Compound  Space group  Case  Theory  Remark  Result
Sr2Au3Ag  Cm, No. 8  -  r2SCAN meta-GGA  -  theoretical bandgap energy 0.00 eV
AgTlO2  R-3m  (11-20) surface, 6.9 Å film  HSE06 hybrid DFT  -  theoretical bandgap energy 1.08 eV
Li2O (001) surface  P4_2/mnm, No. 136  t_film = 12.2 Å  HSE06 hybrid DFT  -  average nearest-neighbor distance ⟨d_NN⟩ 1.839 Å; extent of the slab's atomic coordinates along the surface normal 10.53 Å; separation of the closest pair of atoms 1.741 Å
ScCr6Ge6 (10-11) surface  P6/mmm, No. 191  t_film = 3.8 Å  HSE06 hybrid DFT  -  density of states within about 0.2 eV of the Fermi energy 0.279 states/eV per atom
Ga2SSe2  I41md  neutral S-on-Se antisite, 50-atom cell, from the pure elements  r2SCAN+rVV10  -  E_f -0.35 eV
W5RuPt4 (101) surface  P4/mmm, No. 123  t_film = 10.8 Å  vdW-DF3-opt1  doubtful: it includes the strain energy of another functional's geometry  E_surf 3.17 J/m^2
Cd2Hg2Zn4Se7S  Pm, No. 6  -  Stillinger-Weber (force field)  -  transverse acoustic velocity v_T in polycrystalline form 2.122 km/s; Debye characteristic temperature from elastic data 241.9 K
Rb5AgO2Te  P4/mmm  Cd substituting for Ag, 1 in 4  r2SCAN meta-GGA  -  net magnetic moment of the simulation cell (spin only) 0.927 Bohr magnetons; highest spin moment of any atom 0.063 Bohr magnetons
zinc-blende FeN  -  -  PBEsol+DMFT  -  max. long-lived d moment (PM state) 0.293 Bohr magnetons; maximum instantaneous local moment of a d shell 1.824 Bohr magnetons; quasiparticle mass enhancement factor m*/m_b 1.420
Ti3Ru  Immm  (010) surface, 6.7 Å film  r2SCAN meta-GGA  -  E_surf 2.26 J/m^2
Fe4Co (010) surface  Fmmm, No. 69  t_film = 7.9 Å  optB88-vdW  -  magnetic moment 2.34 Bohr magnetons per atom
Cu7Zn2Ga2 (010) surface  Imm2, No. 44  t_film = 5.4 Å  HSE06 hybrid DFT  -  theoretical bandgap energy 0.00 eV